tetragonal Ba4SrAu2O8 [No. 139] by r2SCAN meta-GGA (remark: has imaginary modes) -> frequency of the most unstable phonon mode -38 cm-1, highest phonon frequency ω_max 572 cm-1, ωLO,max at Γ 563 cm-1
monoclinic Ba2V2O7 [No. 12] by r2SCAN meta-GGA (remark: has imaginary modes) -> frequency of the most unstable phonon mode -27 cm-1, highest phonon frequency ω_max 951 cm-1, ωLO,max at Γ 950 cm-1
orthorhombic AlCrF5 [No. 71] by r²SCAN+U (remark: has imaginary modes) -> frequency of the most unstable phonon mode -141 cm-1, highest phonon frequency ω_max 791 cm-1, ωLO,max at Γ 791 cm-1
tetragonal BaSr2Sc2O6 [No. 139] by r2SCAN meta-GGA (remark: has imaginary modes) -> frequency of the most unstable phonon mode -79 cm-1, highest phonon frequency ω_max 748 cm-1, ωLO,max at Γ 748 cm-1
monoclinic Ca2LaAgS4 [No. 10] by r2SCAN meta-GGA (remark: has imaginary modes) -> frequency of the most unstable phonon mode -26 cm-1, highest phonon frequency ω_max 339 cm-1, ωLO,max at Γ 339 cm-1
rhombohedral LaAlH6 [No. 166] by r2SCAN meta-GGA (remark: has imaginary modes) -> frequency of the most unstable phonon mode -143 cm-1, highest phonon frequency ω_max 1687 cm-1
Ba3Nb5O15 [P4/mbm] by r2SCAN meta-GGA (remark: has imaginary modes) -> frequency of the most unstable phonon mode -61 cm-1
tetragonal BiZrGe2O8 [No. 119] by r2SCAN meta-GGA (remark: has imaginary modes) -> frequency of the most unstable phonon mode -244 cm-1
triclinic Lu3NbO7 [No. 2] by r2SCAN meta-GGA (remark: has imaginary modes) -> frequency of the most unstable phonon mode -56 cm-1, highest phonon frequency ω_max 878 cm-1
monoclinic Ba2InSbP [No. 11] by r²SCAN+rVV10 (remark: has imaginary modes) -> frequency of the most unstable phonon mode -59 cm-1, highest phonon frequency ω_max 328 cm-1
tetragonal LiBiO2 [No. 129] by r²SCAN+rVV10 (remark: has imaginary modes) -> frequency of the most unstable phonon mode -268 cm-1, highest phonon frequency ω_max 770 cm-1, ωLO,max at Γ 770 cm-1
BaSmFe2O5 [P4/mmm] by r²SCAN+U (remark: has imaginary modes) -> frequency of the most unstable phonon mode -424 cm-1, highest phonon frequency ω_max 670 cm-1, ωLO,max at Γ 620 cm-1